Simulation summary

We ran binary-encounter-Bethe (BEB) theory on Hartree-Fock orbitals with an ωB97M-V threshold on gaseous Mo(PhEt) (name: (ethylbenzene)molybdenum) (remark: not checked against measurements; Hartree-Fock's electronic state may differ from DFT's) and found that its total electron-impact ionization cross section at 8 eV is 1.98 Å², its total electron-impact ionization cross section at 10 eV is 3.82 Å², its total electron-impact ionization cross section at 12 eV is 5.79 Å², its total electron-impact ionization cross section at 15 eV is 8.93 Å², its total electron-impact ionization cross section at 20 eV is 14.4 Å² and its total electron-impact ionization cross section at 30 eV is 21.7 Å².
When an O atom (bonded to 2 In, 1 Ga and 1 Zn at 1.93 to 2.23 Å) in amorphous 2:1:1 indium-gallium-zinc oxide (quenched sample no. 3, free of defects) is calculated with HSE06 on r2SCAN geometries (remark: such values missed their lab check; a learned potential made the glass; the sign means little, as η is near 1), the quadrupole coupling C_Q of ¹⁷O is -3.87 MHz.
We ran PBE0-D3(BJ) on gaseous BiMe2(OtBu) and found that its shortest Bi-C distance (centre to ligand) is 2.232 Å, its longest Bi-C distance (centre to ligand) is 2.243 Å, its Bi-O distance (centre to ligand) is 2.089 Å, its intrinsic atomic orbital charge on the central Bi is 0.96 e and its Bader charge on the central Bi is 1.22 e.
We ran optB88-vdW//rev-vdW-DF2 on the PF adsorbate on the Al/Ni-terminated NiAl(110) facet (remark: the same calculation in rev-vdW-DF2 missed its lab check) and found that its formation energy (against HF(g), PH3(g) and H2(g)) is -1.36 eV.
When the point defect Au<sub>Si</sub> in 4H-SiC (at a hexagonal (h) Si lattice site, total spin moment 2 μB in the +1 charge state and 3 μB in the 0 charge state) is calculated with r²SCAN (remark: from an extrapolated curve; such barriers missed their lab check, and real ones can be far lower), the classical capture barrier from the configuration-coordinate curves (hole capture at charge 0) is 0.01 eV.
We ran RPBE on r2SCAN geometries on Rh-for-Ta substitution in amorphous Cu<sub>50</sub>Ta<sub>50</sub> (site-averaged) (remark: not checked against measurements; a learned potential made the glass; only 2 sites gave a value; sites were chosen for an easy hop of the host's atom) and found that its binding energy to a neighbouring Ta vacancy (positive if they attract) is -0.26 eV and its barrier to hop into a neighbouring Ta vacancy is 0.83 eV.
When a Ti atom (bonded to 1 O at 1.99 Å, 1 C at 2.08 Å, 3 Al at 2.97 to 3.18 Å and 2 Hf at 2.99 to 3.16 Å; in the electrode's outer plane) in a stack of Ti<sub>3</sub>AlC(001)/amorphous HfO<sub>2</sub>/Ti<sub>3</sub>AlC(001) is calculated with r²SCAN (remark: one small model of the interface; the stack's own moments are left out), the Bader charge of Ti (ground state) is 1.15 e.
We ran rev-vdW-DF2//r2SCAN+rVV10 on the etch step (*Ge)2(*SiH)SiF + HF(g) → (*Ge)2SiF2 + *SiH2 (HF breaking the Si-Si dimer bond; Ge in place of two of the site's Si neighbours) on Si(100)(2×1)-H, one H atop each dimer atom (1.18 nm² surface cell) (remark: r2SCAN+rVV10 missed its lab check on barriers) and found that its activation barrier (from the adsorbed state) is 1.41 eV, its transition-state energy (relative to the separated reactants) is 1.09 eV and its reverse barrier is 2.51 eV.
When an O atom (bonded to 3 In; 2.96 Å from the defect) at an O vacancy holding two H (charge 0; as two H on metals; the missing O was bonded to 3 In and 1 Zn; nearest metals In at 2.1 Å, In at 2.1 Å, In at 2.1 Å, In at 3.3 Å and In at 3.8 Å) in amorphous 4:1:1 indium-gallium-zinc oxide is calculated with r²SCAN (remark: not checked against measurements; a learned potential made the glass; includes a lasting rearrangement of the glass; with the core hole its sign may differ), the initial-state O 1s binding-energy shift (relative to its element's mean in the defect-free film) is -0.36 eV and the initial-state O 1s binding-energy shift (relative to the same atom without the defect) is 0.05 eV.
When the wet-etch step in which aqueous HF<sub>2</sub>⁻ breaks the In-N bond of the InN cluster model In(OH)<sub>2</sub>(H<sub>2</sub>O)-NHIn(OH)<sub>2</sub>(H<sub>2</sub>O) (microsolvated by 3 extra waters, 1 mol/L etchant, metal binds the entering ligand first) is calculated with LC-ωPBE-D3(BJ)/SMD//B3LYP-D4 (remark: this method missed its lab check; the change with temperature is unreliable; the metal has fewer neighbors than in many solids, so may react far more easily than its film; the metal may hold too few waters; ωB97M-V's barriers on metals are below measured ones; forms with a further bridge, which can be much lower, were left out), the log10 of the Eyring rate per bond in s⁻¹ (80 °C, 1 mol/L of etchant) is 1.9.
We ran PBE0-D3(BJ)//ωB97X-D3(BJ) on the gas-phase DEA pathway from GaCl<sub>2</sub>(NH<sub>2</sub>) to the fragment anion NH<sub>2</sub>⁻ and its neutral counterpart GaCl<sub>2</sub> (remark: not checked against measurements) and found that its thermochemical threshold energy at 0 K is 3.00 eV.
We ran rev-vdW-DF2 on the breakup of surface-bound SiHBr into surface-bound SiBr and H fragments on (021)-oriented, Si-terminated C49 TiSi<sub>2</sub> (crystal axes chosen so that a < c < b) (remark: not checked against measurements) and found that its reaction energy (each species adsorbed separately) is -0.48 eV.
We ran transition-state theory on RPBE//r2SCAN+rVV10 on the reaction O-SiHMe2* + H → O-SiHMe(CH2)* + H2 (hydrogen abstraction by a radical; following O-H* + SiH2Me2 → O-SiHMe2* + H2; the grafted Si is bonded to one O of the surface) on OH-terminated α-cristobalite SiO<sub>2</sub>(101) with 4.9 OH nm⁻² as single silanols (1.63 nm² supercell) (remark: not checked against measurements) and found that its log10 of the rate of crossing the barrier in s⁻¹ (from the gas at 1 Torr, per free site, 100 °C) is 2.3, its log10 of the rate of crossing the barrier in s⁻¹ (from the gas at 1 Torr, per free site, 200 °C) is 3.0, its log10 of the rate of crossing the barrier in s⁻¹ (from the gas at 1 Torr, per free site, 300 °C) is 3.4 and its log10 of the rate of crossing the barrier in s⁻¹ (from the gas at 1 Torr, per free site, 400 °C) is 3.7.
We ran r2SCAN+rVV10 on hydroxylated monoclinic HfO<sub>2</sub>(001), with 7.6 bridging OH per nm², after replacing 3.8 OH per nm² by Cl (1.05 nm² surface cell) and found that its highest occupied level of the slab (relative to vacuum) is -7.54 eV and its lowest unoccupied level of the slab (relative to vacuum) is -3.12 eV.
We ran optB86b-vdW on r2SCAN geometries on dissolved Co in WC (space group P-6m2) (rich limits set by the pure elements or spontaneous vacancies, ignoring other compounds) (remark: the same calculation in r2SCAN missed its lab check) and found that its equilibrium activation energy of diffusion by W vacancies, from its most stable site (W-rich) is 9.69 eV, its equilibrium activation energy of diffusion by C vacancies, from its most stable site (W-rich) is 6.82 eV, its equilibrium activation energy of diffusion by W vacancies, from its most stable site (C-rich) is 9.20 eV and its equilibrium activation energy of diffusion by C vacancies, from its most stable site (C-rich) is 8.29 eV.
When ferroelectric orthorhombic (Pca2_1) ZrO<sub>2</sub> with 3.12% uncompensated oxygen vacancies (per O site) ((111) thin film biaxially strained by 0%, Zr<sub>32</sub>O<sub>62</sub> simulation cell) is calculated with r2SCAN+rVV10, the mean Bader charge of Zr is 2.61 e and the mean Bader charge of O is -1.35 e.
When the reaction CH3CH(CH3)CH3* → CH3C(CH3)CH3* + H* on Ru(10-11) is calculated with rev-vdW-DF2 (remark: not checked against measurements), the reaction energy (each species adsorbed separately) is -0.10 eV.
When the point defect C<sub>Si</sub> in beta-Si<sub>3</sub>N<sub>4</sub> (space group P6<sub>3</sub>/m) (1×10²⁰ cm⁻³ defects in the -2 charge state, C displaced from the lattice site on relaxation, without phonon–carrier scattering) is calculated with HSE06 (partly with r2SCAN force constants) + T-matrix and Boltzmann transport (remark: the same calculation in r2SCAN missed its lab check on dopants that give free carriers; the defect's scattering is probably a little low; this method makes the pure crystal's conductivity far too high), the mean phonon-defect scattering rate from the force-constant change alone (2 THz) is 0.43 ns⁻¹, the mean phonon-defect scattering rate from the force-constant change alone (3 THz) is 3.9 ns⁻¹, the mean phonon-defect scattering rate from the force-constant change alone (4 THz) is 8.4 ns⁻¹, the mean phonon-defect scattering rate from the force-constant change alone (6 THz) is 110 ns⁻¹, the mean phonon-defect scattering rate from the force-constant change alone (8 THz) is 130 ns⁻¹ and the mean phonon-defect scattering rate from the force-constant change alone (12 THz) is 130 ns⁻¹.
We ran scalar-relativistic r2SCAN on the Sr–Os pair (neutral atoms, isolated) (μ < 0 if Os is δ−, lowest-energy electronic solution found) and found that its dipole moment (0.35 Å apart) is -2.20 D, its dipole moment (0.4 Å apart) is -3.16 D, its dipole moment (0.45 Å apart) is -3.16 D, its dipole moment (0.5 Å apart) is 0.69 D, its dipole moment (0.6 Å apart) is 2.91 D and its dipole moment (0.7 Å apart) is 1.91 D.
We ran r2SCAN with semicore states on a Zn atom (bonded to 4 O at 1.94 to 2.04 Å) (the highest in coupling of 3 such) in a-InGaZnO<sub>4</sub> at a low density of 5.53 g/cm³ (quenched sample no. 1, free of defects) (remark: such values missed their lab check; a learned potential made the glass) and found that its quadrupole coupling C_Q of ⁶⁷Zn is 23.1 MHz.
We ran RPBE on the point defect Sb<sub>Sc</sub> in intermetallic Al<sub>3</sub>Sc (space group Pm-3m) (remark: not checked against measurements) and found that its formation energy relative to that of Sb's most stable site (extreme Al-rich limit, where a native defect costs no energy) is 0.66 eV, its formation energy relative to that of Sb's most stable site (extreme Sc-rich limit, where a native defect costs no energy) is 3.63 eV and its formation energy relative to that of Sb's most stable site (chemical potentials midway between their two extremes) is 2.15 eV.
When the reactant complex of the gas-phase abstraction Pt(acac)2 + OH → Pt(CH3C(O)CHC(CH2)O)(acac) + H2O (doublet; acac: acetylacetonate) is calculated with ωB97X-D3(BJ), the C-H distance (bond that the reaction breaks) is 1.10 Å, the C-H Mayer bond order (bond that the reaction breaks) is 0.95, the O-H distance (bond that the reaction forms) is 3.37 Å and the O-H Mayer bond order (bond that the reaction forms) is 0.00.
When CsCl-type ScRu (monocrystalline, zero surface specularity, mean over crystallographic orientations) is calculated with PBEsol + a Boltzmann size-effect model (remark: not checked against measurements; its bulk resistivity comes from a calculation that missed its lab check), the square-wire resistivity at 295 K (5 nm wide) is 21.7 μΩ cm, the square-wire resistivity at 295 K (10 nm wide) is 14.8 μΩ cm, the square-wire resistivity at 295 K (20 nm wide) is 11.3 μΩ cm and the square-wire resistivity at 295 K (50 nm wide) is 9.30 μΩ cm.
When the aqueous oxidation of the Si-Si bond of SiH2-SiH2 in the ring SiH2(SiH2)3 (a cluster model of amorphous silicon) by H2O2 (extra explicit H2O: 3, etchant: 1 mol/L, mechanism: one-step oxidation) is calculated with ωB97M-V/SMD//B3LYP-D4 (remark: this method missed its lab check), the Gibbs energy barrier at 25 °C (largest rise from the reactants or any minimum reached first) is 116.2 kJ/mol, the log10 of the Eyring rate per bond in s⁻¹ (25 °C, 1 mol/L of etchant) is -7.6 and the log10 of the second-order Eyring rate constant per bond in L mol⁻¹ s⁻¹ (25 °C, dilute limit) is -7.6.